Computed values

[GFN1-xTB (tight binding)] InGaN2 in P-4m2, -2% biaxial strain in the (100) plane: energy relative to the unstrained cell = 6.080 meV/atom, mean in-plane stress, positive in tension = -3.356 GPa
[DFT-PBEsol] Sb3Se2 in R-3m, (0001) biaxial strain, ε = -2.4% (remark: doubtful): energy relative to the unstrained cell = 5.976 meV/atom
[PET-MAD-S 1.6 (machine-learned potential)] CuF3 in P6322, (10-10) biaxial strain, ε = -3%: energy relative to the unstrained cell = 8.813 meV/atom, mean in-plane stress, positive in tension = -4.443 GPa
[r²SCAN+rVV10] Sb2Se2Te in R-3m, +4.5% shear deformation between [11-20] and [0001]: energy relative to the unstrained cell = 3.945 meV/atom, shear stress = 0.940 GPa
[rev-vdW-DF2] Sr4GeTeI2 in P2/m, +1.5% uniaxial strain along [100]: energy relative to the unstrained cell = 1.020 meV/atom, uniaxial stress, positive in tension = 0.566 GPa
[DFT-HSE06] BaSb2O6 in P4/mmm, +2% biaxial strain in the (001) plane: energy relative to the unstrained cell = 12.02 meV/atom, mean in-plane stress, positive in tension = 6.707 GPa
[DFT-PBEsol] AcZn2PN4 in I-42m, +0.75% biaxial strain in the (100) plane: energy relative to the unstrained cell = 0.983 meV/atom, mean in-plane stress, positive in tension = 1.687 GPa
[DFT-r2SCAN] KFrI2 in R-3m, (0001) biaxial strain, ε = -3%: energy relative to the unstrained cell = 3.767 meV/atom, mean in-plane stress, positive in tension = -0.387 GPa
[PET-OMAD-S (machine-learned potential)] AlIn3NSb3 in Amm2, +4.5% shear deformation between [010] and [001]: energy relative to the unstrained cell = 3.834 meV/atom, shear stress = 1.060 GPa
[DFT-PBEsol] BeH2 in I-42d, -3.6% strain along [100], no Poisson relaxation: energy relative to the unstrained cell = 2.482 meV/atom, uniaxial stress, positive in tension = -2.535 GPa
[DFT-PBEsol] Nb2Ta2AsN3 in Pmm2, (001) biaxial strain, ε = +0.8%: energy relative to the unstrained cell = 2.726 meV/atom, mean in-plane stress, positive in tension = 4.504 GPa
[DFT (LDA)] SnCdPbS3 in P3m1, (0001) biaxial strain, ε = +0.75%: energy relative to the unstrained cell = 0.722 meV/atom, mean in-plane stress, positive in tension = 0.731 GPa
[DFT-PBEsol] CdFr2H4 in I4/mmm, +5.4% shear deformation between [001] and [110]: energy relative to the unstrained cell = 1.253 meV/atom, shear stress = 0.382 GPa
[DFT-r2SCAN] chalcopyrite BeGeN2, (001) biaxial strain, ε = +0.8%: energy relative to the unstrained cell = 1.175 meV/atom, mean in-plane stress, positive in tension = 2.814 GPa
[MS2] ZnTe in F-43m, (111) biaxial strain, ε = +2.25%: energy relative to the unstrained cell = 8.694 meV/atom, mean in-plane stress, positive in tension = 2.224 GPa
[DFT-HSE06] antiperovskite Sr3PbO in Pm-3m, -1% biaxial strain in the (110) plane: energy relative to the unstrained cell = 1.976 meV/atom, mean in-plane stress, positive in tension = -1.240 GPa
[DFT-HSE06] AlRu2Nb in Fm-3m, -1.6% uniaxial strain parallel to [001]: energy relative to the unstrained cell = 4.735 meV/atom, uniaxial stress, positive in tension = -6.664 GPa
[SevenNet-0 (machine-learned potential)] InGaAlVAs4 in Pm, +1.6% uniaxial strain along [100]: energy relative to the unstrained cell = 1.139 meV/atom, uniaxial stress, positive in tension = 0.874 GPa
[MACE-MPA-0 (machine-learned potential)] Ga3InNP2As in Pmm2, (001) biaxial strain, ε = +1.5%: energy relative to the unstrained cell = 2.715 meV/atom, mean in-plane stress, positive in tension = 1.448 GPa
[DFT-r2SCAN] Mg2C in Fm-3m, (110) biaxial strain, ε = +0.75%: energy relative to the unstrained cell = 1.073 meV/atom, mean in-plane stress, positive in tension = 1.699 GPa
[PBEsol+U] MgCdZnO3 in P3m1, -1% biaxial strain in the (0001) plane: energy relative to the unstrained cell = 2.148 meV/atom, mean in-plane stress, positive in tension = -1.891 GPa
[MACE-MPA-0 (machine-learned potential)] Zn2Au2Pd in R-3m, (0001) biaxial strain, ε = -1%: energy relative to the unstrained cell = 1.948 meV/atom, mean in-plane stress, positive in tension = -1.933 GPa
[MS1] InPbCsCl6 in P312, -2.4% strain along [11-20], no Poisson relaxation: energy relative to the unstrained cell = 2.129 meV/atom, uniaxial stress, positive in tension = -0.581 GPa
[DFT-r2SCAN] Rb2ZnGeSe4 in I-42m, -2% biaxial strain in the (100) plane: energy relative to the unstrained cell = 4.842 meV/atom, mean in-plane stress, positive in tension = -1.402 GPa